Pd2Ni5Mn in I4/mmm was studied in PET-OMat-S (machine-learned potential), where its formation energy equals -0.04 eV atom⁻¹.

CrV2Si6 in C222 was studied in GGA-PBEsol, where its density of states N(E) averaged over approximately E_F ± 0.2 eV equals 0.583 states/eV per atom.

Nb2LiNaS4 in P-3m1 was studied in r2SCAN+D3(BJ), where its static dielectric constant ε_0 equals 12.9.

Within r²SCAN, Hg2Cd3Se5 in Imm2 is found to have a formation energy of -0.54 eV atom⁻¹.